Q: What does scalar-relativistic CCSD(T) give for an isolated N⁰–Ni⁰ atom pair (CM-frame energies, classical scattering off the repulsive wall of the lowest electronic state found) (remark: not checked against measurements)?
A: The cross section for momentum transfer at an energy of 100 eV is 1.89 Å², the cross section for momentum transfer at an energy of 300 eV is 1.11 Å², the cross section for momentum transfer at an energy of 1000 eV is 0.557 Å² and the cross section for momentum transfer at an energy of 3000 eV is 0.237 Å².

Task: estimate the scalar-relativistic ωB97M-V result for an isolated Zn⁰–Ta⁰ atom pair (CM-frame energies, classical scattering off the repulsive wall of the lowest electronic state found) (remark: not checked against measurements).
Answer: cross section for momentum transfer at an energy of 100 eV 4.36 Å², cross section for momentum transfer at an energy of 300 eV 2.78 Å², cross section for momentum transfer at an energy of 1000 eV 1.60 Å² and cross section for momentum transfer at an energy of 3000 eV 0.903 Å²

Task: estimate the scalar-relativistic r2SCAN result for an isolated S⁰–Lu⁰ atom pair (CM-frame energies, classical scattering off the repulsive wall of the lowest electronic state found) (remark: not checked against measurements).
Answer: cross section for momentum transfer at an energy of 100 eV 3.99 Å², cross section for momentum transfer at an energy of 300 eV 2.46 Å², cross section for momentum transfer at an energy of 1000 eV 1.29 Å² and cross section for momentum transfer at an energy of 3000 eV 0.668 Å²

Q: What does scalar-relativistic r2SCAN give for an isolated Sn⁰–I⁰ atom pair (CM-frame energies, classical scattering off the repulsive wall of the lowest electronic state found) (remark: not checked against measurements)?
A: The cross section for momentum transfer at an energy of 100 eV is 5.82 Å², the cross section for momentum transfer at an energy of 300 eV is 3.73 Å², the cross section for momentum transfer at an energy of 1000 eV is 2.12 Å² and the cross section for momentum transfer at an energy of 3000 eV is 1.13 Å².

Task: estimate the scalar-relativistic LDA result for an isolated Ar⁰–Hg⁰ atom pair (CM-frame energies, classical scattering off the repulsive wall of the lowest electronic state found) (remark: not checked against measurements).
Answer: cross section for momentum transfer at an energy of 100 eV 4.53 Å², cross section for momentum transfer at an energy of 300 eV 2.77 Å², cross section for momentum transfer at an energy of 1000 eV 1.51 Å² and cross section for momentum transfer at an energy of 3000 eV 0.780 Å²

Task: estimate the scalar-relativistic PBE0 result for an isolated pair of neutral C and La atoms (lowest electronic state found, classical scattering by the repulsive part of the potential, by centre-of-mass energy) (remark: not checked against measurements).
Answer: cross section for momentum transfer at an energy of 100 eV 2.90 Å², cross section for momentum transfer at an energy of 300 eV 1.69 Å², cross section for momentum transfer at an energy of 1000 eV 0.799 Å² and cross section for momentum transfer at an energy of 3000 eV 0.352 Å²

Task: estimate the scalar-relativistic MP2 result for an isolated V⁰–Rb⁰ atom pair (CM-frame energies, classical scattering off the repulsive wall of the lowest electronic state found) (remark: not checked against measurements; less sure, as one determinant describes the pair poorly).
Answer: cross section for momentum transfer at an energy of 100 eV 4.06 Å², cross section for momentum transfer at an energy of 300 eV 2.47 Å², cross section for momentum transfer at an energy of 1000 eV 1.28 Å² and cross section for momentum transfer at an energy of 3000 eV 0.627 Å²

Task: estimate the scalar-relativistic CCSD(T) result for an isolated Ge⁰–Rh⁰ atom pair (CM-frame energies, classical scattering off the repulsive wall of the lowest electronic state found) (remark: not checked against measurements).
Answer: cross section for momentum transfer at an energy of 100 eV 4.30 Å²